Simulation summary

A sheet of Pt3Sn2SeS9 in Cm (1 layer) was studied in HSE06+D3(BJ), where its calculated band gap equals 1.82 eV. Within SOGGA, monoclinic EuSeS in Cm, #8 is found to have a calculated band gap of 0.00 eV. LaO2 in Amm2 was studied in HISS, where its calculated band gap equals 5.04 eV. The (10-11) surface of RaCd2Sb2 in P-3m1 (11.1 Å film) was studied in HSE06, where its calculated band gap equals 1.01 eV. Within HSE06, the (100) facet of tetragonal SrInN in P4/nmm, #129 (film 9.6 angstroms in thickness) is found to have a calculated band gap of 0.00 eV. The (100) facet of tetragonal ScHfTi2Sb2 in I4mm, #107 (film 3.9 angstroms in thickness) was studied in HSE06, where its calculated band gap equals 0.00 eV. Within HSE06, the (100) facet of tetragonal TiIn3 in I4/mmm, #139 (film 4.2 angstroms in thickness) is found to have a calculated band gap of 0.00 eV. The (110) facet of orthorhombic Pt3Sn2 in Pnma, #62 (film 8.9 angstroms in thickness) was studied in HSE06, where its calculated band gap equals 0.00 eV. orthorhombic TiMo in Pmmn, #59 was studied in HSEsol, where its calculated band gap equals 0.00 eV. A (100) surface slab of Au8Ag3 (~13 Å slab cut parallel to the {510} planes of the cubic parent structure) was studied in HSE06, where its calculated band gap equals 0.00 eV. monoclinic Cu2CdGeSTe3 in Cm, #8 was studied in TASK, where its calculated band gap equals 0.58 eV. Within HISS, orthorhombic La2YRhPd2Sn3 in Amm2, #38 is found to have a calculated band gap of 0.00 eV.